First-principles data

Pd₂Nb₃Hf₃ (Immm, #71); LDA; calculated band-gap energy: 0.00 eV
NiPtCo₂Cu₂ (P4/mmm, #123), (001) in-plane biaxial strain of +0.5%; EAM (force field); cell volume per atom: 11.9 Å3/atom
PtB (I4/mmm, #139); HSE06; calculated band-gap energy: 0.00 eV
TaCa₂KO₅ (Immm, #71); r²SCAN+D3(BJ)-ATM (remark: doubtful); hole conductivity effective mass (directional harmonic mean): 2.013 m₀